Q: What does PBEsol+U+SOC give for tetragonal GdSn3 (#123) (-1.5% [110] uniaxial strain)?
A: The magnetic moment is 0.00 μB/atom.

Task: estimate the MVS result for Mo2Ir3Co3 (Pm).
Answer: magnetic moment 0.42 μB/atom

Task: estimate the DFT-PBEsol result for monoclinic Au5Mo (#10) ((001) biaxial strain, ε∥ = +1.6%, ε⊥ = 0).
Answer: magnetic moment 0.00 μB/atom

Task: estimate the DFT-PBEsol result for triclinic ordered CdMnS0.5Se1.5 (#1) (+2.4% [001] uniaxial strain).
Answer: magnetic moment 0.00 μB/atom

Task: estimate the BEEF-vdW result for Ni5Ge (C2/m).
Answer: magnetic moment 0.13 μB/atom

Task: estimate the DFT-PBEsol result for CrTe (I-4m2) (remark: not the ground state).
Answer: magnetic moment 0.00 μB/atom
Experimentally, CrTe (P63/mmc) has a saturation moment per atom of 1.25 μB (0 K).

Q: What does AM05+SOC give for tetragonal MnRu3V2 (#123) (remark: not the ground state)?
A: The magnetic moment is 0.71 μB/atom.

Task: estimate the WC result for ZrCo5 (Cmmm).
Answer: magnetic moment 0.91 μB/atom

Q: What does DFT-r2SCAN give for cubic FeMo3 (#223) (with the lattice vectors of V3Fe) (remark: doubtful: two programs disagree under PBEsol)?
A: The magnetic moment is 0.56 μB/atom.

Q: What does DFT-PBEsol give for corundum-type V2O3 (R-3c) (at 9 GPa)?
A: The magnetic moment is 0.43 μB/atom.

Task: estimate the DFT-r2SCAN result for triclinic BiIrO6Sr2 (#2) (remark: not the ground state; doubtful).
Answer: magnetic moment 0.20 μB/atom

Q: What does MS-B86bl give for tetragonal Co2GaNi (#123) (with the lattice vectors of Pt2NiGa)?
A: The magnetic moment is 0.87 μB/atom.